First-principles data

## HBr-modified a-HfO$_{2}$ (7.5 HBr per nm² added to the bare surface), recoil ejection of HfBr3 from the surface, kick along the outward normal to the group HfBr3 as a whole, which has 2 Hf-Br and 1 Hf-O bonds to the surface and whose Hf lies 1.29 Å below the highest atom, 1.19 nm² cell at 0 K, one trajectory after a recoil of 3.584 eV, the departing fragment being the kicked atoms with any ligands that hung on them, less any that have broken away
r²SCAN molecular dynamics results
remark: may be off, as the trajectory didn't conserve energy well; a learned potential made the glass
maximum decelerating force on the outgoing fragment: 2.47 eV/Å
rise of the departing fragment at the greatest force: 0.44 angstrom

## rearranged form of amorphous Al2O3 with F, recoil ejection of AlF from the surface, kick along the outward normal to the group AlF as a whole with ligands that it shared with its neighbours, which has 3 Al-O and 1 F-Al bonds to the surface and whose Al lies 2.74 Å below the highest atom, 1.11 nm² cell at 0 K, one trajectory after a recoil of 20.1 eV, the departing fragment being the kicked atoms with any ligands that hung on them, less any that have broken away
r²SCAN molecular dynamics results
remark: a learned potential made the glass
maximum decelerating force on the outgoing fragment: 6.72 eV/Å
rise of the departing fragment at the greatest force: 2.36 angstrom

## β-Si$_{3}$N$_{4}$(0001) with surface densities of 6.0 nm⁻² for NH$_{2}$ and 6.0 nm⁻² for NH, recoil ejection of N from the surface, kick along the outward normal to the N atom, which has 3 N-Si bonds to the surface and lies 2.10 Å below the highest atom, 1.50 nm² cell at 0 K, one trajectory after a recoil of 13.11 eV, the departing fragment being the kicked atoms with any ligands that hung on them, less any that have broken away
r²SCAN molecular dynamics results
maximum decelerating force on the outgoing fragment: 9.30 eV/Å
rise of the departing fragment at the greatest force: 1.16 angstrom